{"compound": "EuMn2B6", "space_group": "Immm", "method": "r2SCAN", "density [g/cm³]": 6.44, "energy above competing phases [meV/atom]": 0, "cohesive energy [eV/atom]": 5.59, "states at Fermi level [per eV per atom]": 0.32}
{"compound": "CoNiSe2", "space_group": "Cm, No. 8", "method": "r2SCAN", "density [g/cm³]": 5.94, "energy above competing phases [meV/atom]": 118, "cohesive energy [eV/atom]": 3.82, "states at Fermi level [per eV per atom]": 0.06}
{"compound": "B3Co7Y2", "space_group": "P6/mmm, No. 191", "method": "r2SCAN", "volume [Å³/atom]": 11.5}
{"compound": "Cs2GeI2Cl4", "space_group": "I4/mmm", "method": "r²SCAN+rVV10", "net moment [μB/atom]": 0.00}
{"compound": "Co5GaNb3", "space_group": "P6_3/mcm, No. 193", "method": "r2SCAN", "largest atomic moment [μB]": 1.89, "magnetisation [T]": 0.84, "size of the spin polarisation at Fermi level [%]": 27, "lead of parallel spins over the best other order [meV per magnetic atom]": -6}
{"compound": "MnTe2Tl", "space_group": "P-3m1, No. 164", "method": "r2SCAN", "density [g/cm³]": 7.26, "cohesive energy [eV/atom]": 2.90, "states at Fermi level [per eV per atom]": 0.362}
{"compound": "GeNaP", "space_group": "P6_3mc, No. 186", "method": "rev-vdW-DF2", "energy of formation [eV/atom]": -0.31}
{"compound": "CsNb2RuTe6", "space_group": "P2_1/m, No. 11", "method": "r²SCAN+rVV10", "net moment [μB/atom]": 0.00}
{"compound": "AgCMn3", "space_group": "Pm-3m, No. 221", "method": "r2SCAN", "largest atomic moment [μB]": 3.43, "magnetisation [T]": 0.00, "size of the spin polarisation at Fermi level [%]": 0.0, "lead of parallel spins over the best other order [meV per magnetic atom]": -32.4}
{"compound": "AsAuSr", "space_group": "P6_3/mmc, No. 194", "method": "HSEsol", "net moment [μB/atom]": 0.00}
{"compound": "Mn2O5Ti", "space_group": "Cmc2_1, No. 36", "method": "r²SCAN+U", "density [g/cm³]": 4.31, "energy above competing phases [meV/atom]": 51}
{"compound": "RbOsTaO6", "space_group": "Imma", "method": "r²SCAN+rVV10", "spin polarisation of a current along its best direction [%]": 0.0, "largest altermagnetic splitting [eV]": 0.00, "mean altermagnetic splitting [eV]": 0.000, "lead of the best altermagnetic order over the best other [meV per magnetic atom]": -5.7}
{"compound": "Tl2Ho4O9", "space_group": "C2/m", "method": "r2SCAN", "density [g/cm³]": 9.88}
{"compound": "BNaO6Si2", "space_group": "C2, No. 5", "method": "r2SCAN", "density [g/cm³]": 3.55, "energy above competing phases [meV/atom]": 158, "cohesive energy [eV/atom]": 6.02}
{"compound": "Mn2NiHg2", "space_group": "I4/mmm", "method": "r2SCAN", "bulk modulus [GPa]": 87}
{"compound": "Ca2MoO6Sr", "space_group": "P-1, No. 2", "method": "r2SCAN", "net moment [μB/atom]": 0.00}